crystal	system	method	remark	E_form (EF = electrode Fermi level, μ referenced to molecular F₂ and O₂) [eV]
substitutional F_O in the a-HfO₂-based stack between TiN(001) electrodes, O excess 5.2 nm⁻²	in a-HfO₂, 9.5 Å from the outermost atomic plane of the electrode at interface 1, coordinated by 4 Hf, 8.6×10¹³ cm⁻²	DFT-r2SCAN	one site in one model; includes a wider rearrangement of the stack; not checked against measurements	-0.51